Calculated properties

aqueous conversion of [Hg(NO3)2(H2O)4] (octahedral, singlet, ligand bound by 2 O) to [Hg(NO3)2(H2O)3] (trigonal bipyramidal, singlet, ligand bound by 2 O), balanced by liquid water; ligand, in any protonation state: nitrate by ωB97M-V/SMD//B3LYP-D4 with 12 explicit outer waters and a learned potential's vibrations (remark: not checked against measurements; unsure by about 10 kJ/mol) -> ΔG⦵ at 25 °C 8.0 kJ/mol